compound & case & method & remark & result \\
\hline
Si–O bond cleavage in the low-k organosilicate cluster model Si(CH$_3$)(OH)$_2$–OSiH$_3$ by HF with HCl in aqueous solution & 3 extra explicit H2O, [preassociated etchant] = 1 M, associative mechanism & ωB97M-V/SMD//B3LYP-D4 & this method missed its lab check & Gibbs energy of activation at 25 °C taken as the largest increase from the reactants or any preceding minimum 57.8 kJ mol⁻¹; log10 of the per-bond transition state theory rate in s⁻¹ at 25 °C with 1 M preformed etchant complex 2.7 \\
NH$_3$-induced splitting of Al(OH)$_2$(H$_2$O)-OAl(OH)$_2$(H$_2$O) (Al$_2$O$_3$ model cluster) at its Al–O bond under aqueous conditions & 3 extra explicit H2O, [etchant] = 1 M, incoming ligand coordinates to the metal first & r2SCAN-D4/SMD//B3LYP-D4 & this method missed its lab check; the metal has fewer neighbors than in many solids, so may react far more easily than its film; the metal may hold too few waters; ωB97M-V's barriers on metals are below measured ones; forms with a further bridge, which can be much lower, were left out & Gibbs energy of activation at 25 °C taken as the largest increase from the reactants or any preceding minimum 50.2 kJ mol⁻¹; log10 of the Eyring rate constant per bond (s⁻¹) at 25 °C and 1 M etchant 4.0 \\
the aqueous cleavage of the Si-Ge bond of Si(GeH3)2(OH)-GeH3 (a cluster model of SiGe) by water & 3 further explicit waters, in pure water, an alternative to the lowest path found, direct path with no adduct & ωB97M-V/SMD//B3LYP-D4 & this method missed its lab check; ωB97M-V's barriers for Ge and SiGe are far above those from measured etch rates & Gibbs energy of activation at 25 °C taken as the largest increase from the reactants or any preceding minimum 95.7 kJ mol⁻¹ \\
Ge–Ge bond cleavage in the SiGe cluster model Ge(GeH$_3$)(SiH$_3$)(OH)-GeH$_3$ by HF$_2$⁻ in aqueous solution & extra explicit H2O: 3, etchant: 1 mol/L, pathway: direct, no adduct & ωB97M-V/C-PCM//B3LYP-D4 & this method missed its lab check; ωB97M-V's barriers for Ge and SiGe are far above those from measured etch rates & Gibbs energy of activation at 25 °C taken as the largest increase from the reactants or any preceding minimum 151.1 kJ mol⁻¹; log10 of the Eyring rate constant per bond (s⁻¹) at 25 °C and 1 M etchant -13.7 \\
aqueous oxidation of the Si-Si bond of SiH3-SiH3 (a cluster model of silicon) by H2O2 with HCl & 3 additional explicit water molecules, 1 M preassociated etchant, single-step oxidation & DLPNO-CCSD(T)/CBS//B3LYP-D4 plus ωB97M-V/SMD solvation & this method missed its lab check & Gibbs energy of activation at 25 °C taken as the largest increase from the reactants or any preceding minimum 134.0 kJ mol⁻¹; log10 of the per-bond transition state theory rate in s⁻¹ at 25 °C with 1 M preformed etchant complex -10.7 \\
F⁻ attack on a SiF$_3$-OSi(OH)$_3$ cluster representing SiO$_2$ with Si–O bond rupture in aqueous medium & 3 extra explicit H2O, [etchant] = 1 M, associative alternative to the lowest pathway found & LC-ωPBE-D3(BJ)/SMD//B3LYP-D4 & this method missed its lab check; rough, as a constrained structure stands in for a saddle & Gibbs energy of activation at 25 °C taken as the largest increase from the reactants or any preceding minimum 50.0 kJ mol⁻¹ \\
F⁻ attack on an Al(OH)F(H$_2$O)-OAl(OH)$_2$(H$_2$O) cluster representing Al$_2$O$_3$ with Al–O bond rupture in aqueous medium & 3 extra explicit H2O, [etchant] = 1 M, incoming ligand coordinates to the metal first & LC-ωPBE-D3(BJ)/SMD//B3LYP-D4 & this method missed its lab check; the metal has fewer neighbors than in many solids, so may react far more easily than its film; the metal may hold too few waters; ωB97M-V's barriers on metals are below measured ones; forms with a further bridge, which can be much lower, were left out & Gibbs energy of activation at 25 °C taken as the largest increase from the reactants or any preceding minimum 25.6 kJ mol⁻¹; log10 of the Eyring rate constant per bond (s⁻¹) at 25 °C and 1 M etchant 8.3 \\
the aqueous oxidation of the Si-H bond of SiH3-H by HO2⁻ & 3 further explicit waters, etchant at 1 mol/L, multistep oxidation & ωB97M-V/C-PCM//B3LYP-D4 & this method missed its lab check & Gibbs energy of activation at 25 °C taken as the largest increase from the reactants or any preceding minimum 75.7 kJ mol⁻¹; log10 of the Eyring rate constant per bond (s⁻¹) at 25 °C and 1 M etchant -0.5 \\
Si–C bond cleavage in the SiC or SiCO cluster model Si(OH)$_3$-C(SiH$_3$)$_3$ by HF$_2$⁻ in aqueous solution & 3 extra explicit H2O, [etchant] = 1 M, associative alternative to the lowest pathway found & ωB97M-V/SMD//B3LYP-D4 & this method missed its lab check & Gibbs energy of activation at 25 °C taken as the largest increase from the reactants or any preceding minimum 84.3 kJ mol⁻¹ \\
the aqueous cleavage of the Si-N bond of Si(OH)3-NHSiH3 (a cluster model of silicon nitride) by HF with HCl & 3 further explicit waters, etchant at 1 mol/L, its parts already together, associative path & LC-ωPBE-D3(BJ)/SMD//B3LYP-D4 & this method missed its lab check; ωB97M-V's Si-N barriers are far below those from measured etch rates & Gibbs energy of activation at 25 °C taken as the largest increase from the reactants or any preceding minimum 26.5 kJ mol⁻¹; log10 of the per-bond transition state theory rate in s⁻¹ at 25 °C with 1 M preformed etchant complex 8.1 \\
Si–Si bond scission in Si(OH)$_3$-SiH$_3$ (Si cluster model) by aqueous HF in the presence of HCl & 3 extra explicit H2O, [preassociated etchant] = 1 M, associative mechanism & ωB97M-V/SMD//B3LYP-D4 & this method missed its lab check & Gibbs energy of activation at 25 °C taken as the largest increase from the reactants or any preceding minimum 89.3 kJ mol⁻¹; log10 of the per-bond transition state theory rate in s⁻¹ at 25 °C with 1 M preformed etchant complex -2.9 \\
the aqueous cleavage of the Si-N bond of Si(OH)3-NHSiH3 (a cluster model of silicon nitride) by NH3 & 3 further explicit waters, etchant at 1 mol/L, associative path & DLPNO-CCSD(T)/CBS//B3LYP-D4 plus ωB97M-V/SMD solvation & this method missed its lab check; ωB97M-V's Si-N barriers are far below those from measured etch rates & Gibbs energy of activation at 25 °C taken as the largest increase from the reactants or any preceding minimum 90.2 kJ mol⁻¹; log10 of the Eyring rate constant per bond (s⁻¹) at 25 °C and 1 M etchant -3.0 \\
HF-induced splitting of Ge(OH)$_3$-SnH$_3$ (GeSn model cluster) at its Ge–Sn bond under aqueous conditions & 3 extra explicit H2O, [etchant] = 1 M, associative alternative to the lowest pathway found & ωB97M-V/C-PCM//B3LYP-D4 & this method missed its lab check; the vibrations don't confirm a saddle & Gibbs energy of activation at 25 °C taken as the largest increase from the reactants or any preceding minimum 146.0 kJ mol⁻¹ \\
cleavage of the Ge–H bond in the SiGe cluster model Ge(SiH$_3$)$_2$(OH)-H by aqueous F⁻ & 3 additional explicit H₂O, etchant at 1 mol L⁻¹, associative reaction path & PBE0-D3(BJ)/SMD//B3LYP-D4 & this method missed its lab check; ωB97M-V's barriers for Ge and SiGe are far above those from measured etch rates & Gibbs energy of activation at 25 °C taken as the largest increase from the reactants or any preceding minimum 137.5 kJ mol⁻¹; log10 of the Eyring rate constant per bond (s⁻¹) at 25 °C and 1 M etchant -11.3 \\
the aqueous oxidation of the Si-H bond of SiH(SiH3)2-H (a cluster model of silicon) by H2SO5 & 3 further explicit waters, etchant at 1 mol/L, its parts already together, one-step oxidation & PBE0-D3(BJ)/SMD//B3LYP-D4 & this method missed its lab check; B3LYP-D4 and ωB97M-V disagree, so the saddle may be misplaced & Gibbs energy of activation at 25 °C taken as the largest increase from the reactants or any preceding minimum 113.6 kJ mol⁻¹; log10 of the per-bond transition state theory rate in s⁻¹ at 25 °C with 1 M preformed etchant complex -7.1 \\
Si-H cleavage reaction between the OH⁻ anion and SiGe in aqueous media (cluster model: Si(GeH$_3$)(OH)$_2$-H) & 3 extra explicit H2O, [etchant] = 1 M, associative alternative to the lowest pathway found & DLPNO-CCSD(T)/CBS//B3LYP-D4 plus ωB97M-V/SMD solvation & this method missed its lab check & Gibbs energy of activation at 25 °C taken as the largest increase from the reactants or any preceding minimum 56.4 kJ mol⁻¹ \\